At the r2SCAN (VASP) level, S solute atom at an Se lattice site near the I2 SF on (0001) of CdSe (P6₃mc, no. 186) (charge 0) shows a relaxation volume (far from the fault) of -7.6 Å³.
According to DD-r2SCAN, a complex of a Ta atom occupying a Zr lattice site and an Al atom occupying a Zr lattice site in monoclinic ZrO₂ (P2₁/c, no. 14) (in its lowest form at each charge) (remark: not checked against measurements) has a relaxation volume (charge 0) of -8.7 Å³, a slope of the formation energy with tensile biaxial strain in the (001) plane (charge 0) of 280 meV/% and a slope of the formation energy with tensile strain under uniaxial stress along [100] (charge 0) of 54 meV/%.
At the HSE06 level, an Au atom occupying a Ge lattice site in rutile GeO₂ (P4₂/mnm, no. 136) (in its lowest form at each charge) (remark: not checked against measurements) shows a relaxation volume (charge +1, Fermi level at the valence band top) of 5.5 Å³, a relaxation volume (charge +1, Fermi level at the conduction band bottom) of 14.0 Å³, a slope of the formation energy with tensile biaxial strain in the (001) plane (charge +1, Fermi level at the valence band top) of -63 meV/% and a slope of the formation energy with tensile strain under uniaxial stress along [100] (charge +1, Fermi level at the valence band top) of -17 meV/%.
According to r²SCAN, N on Si's site next to Te on Si's site in diamond cubic Si (Fd-3m) (in its lowest form at each charge) has a relaxation volume (charge +1, Fermi level at the valence band top) of -9.0 Å³, a relaxation volume (charge +1, Fermi level at the conduction band bottom) of -11.8 Å³, a slope of the formation energy with tensile biaxial strain in the (001) plane (charge +1, Fermi level at the valence band top) of 69 meV/%, a slope of the formation energy with tensile strain under uniaxial stress along [110] (charge +1, Fermi level at the valence band top, minimum over orientations) of -45 meV/% and a slope of the formation energy with tensile strain under uniaxial stress along [110] (charge +1, Fermi level at the valence band top, maximum over orientations) of 110 meV/%.
At the r²SCAN level, Bi on Ga's site in zinc-blende GaAs (F-43m) (in its lowest form at each charge) shows a relaxation volume (charge 0) of 24.1 Å³, a slope of the formation energy with tensile biaxial strain in the (001) plane (charge 0) of -125 meV/% and a slope of the formation energy with tensile strain under uniaxial stress along [110] (charge 0) of -61 meV/%.
At the HSE06 level, a complex of a Si atom occupying a B lattice site and a C atom occupying a B lattice site in zinc-blende BN (in its lowest form at each charge) (remark: the pair may not be bound; not checked against measurements) shows a relaxation volume (charge +2, Fermi level at the valence band top) of 5.9 Å³, a relaxation volume (charge +2, Fermi level at the conduction band bottom) of 7.0 Å³, a slope of the formation energy with tensile biaxial strain in the (001) plane (charge +2, Fermi level at the valence band top, minimum over orientations) of -244 meV/%, a slope of the formation energy with tensile biaxial strain in the (001) plane (charge +2, Fermi level at the valence band top, maximum over orientations) of -228 meV/%, a slope of the formation energy with tensile strain under uniaxial stress along [110] (charge +2, Fermi level at the valence band top, minimum over orientations) of -127 meV/% and a slope of the formation energy with tensile strain under uniaxial stress along [110] (charge +2, Fermi level at the valence band top, maximum over orientations) of -111 meV/%.
According to HSE06, a complex of a Ga vacancy defect and a Cd atom occupying a Ga lattice site in GaP (in its lowest form at each charge) (remark: not checked against measurements) has a relaxation volume (charge -2, Fermi level at the valence band top) of -11.6 Å³, a relaxation volume (charge -2, Fermi level at the conduction band bottom) of -5.1 Å³, a slope of the formation energy with tensile biaxial strain in the (001) plane (charge -2, Fermi level at the valence band top, minimum over orientations) of 8 meV/%, a slope of the formation energy with tensile biaxial strain in the (001) plane (charge -2, Fermi level at the valence band top, maximum over orientations) of 200 meV/%, a slope of the formation energy with tensile strain under uniaxial stress along [110] (charge -2, Fermi level at the valence band top, minimum over orientations) of -23 meV/% and a slope of the formation energy with tensile strain under uniaxial stress along [110] (charge -2, Fermi level at the valence band top, maximum over orientations) of 218 meV/%.
At the DD-r2SCAN level, a complex of a Sc atom occupying a Hf lattice site and a Nb atom occupying a Hf lattice site in baddeleyite-type HfO₂ (in its lowest form at each charge) (remark: not checked against measurements) shows a relaxation volume (charge 0) of -3.4 Å³, a slope of the formation energy with tensile biaxial strain in the (001) plane (charge 0) of 76 meV/% and a slope of the formation energy with tensile strain under uniaxial stress along [100] (charge 0) of 20 meV/%.